intact N$_{2}$ molecule in the interstitial space of amorphous In–Ga–Zn oxide (In/Ga/Zn = 3/1/2) / r2SCAN (remark: a learned potential made the glass; not checked against measurements; a lower hop is often missed; one hop doesn't show how mobile it is) / site-to-site standard deviation of the lowest activation energy for a single N$_{2}$ hop (sites beside voids, charge 0) 0.83 eV
intact O$_{2}$ molecule in the interstitial space of amorphous In–Ga–Zn oxide (In/Ga/Zn = 1/2/1) / HSE06 (relaxed in HSE06) (remark: a learned potential made the glass; not checked against measurements; it may sooner change its charge at most sites; a lower hop is often missed; one hop doesn't show how mobile it is; the sites that gave a value needn't be typical) / site-to-site standard deviation of the lowest activation energy for a single O$_{2}$ hop (sites beside voids, charge 0) 1.02 eV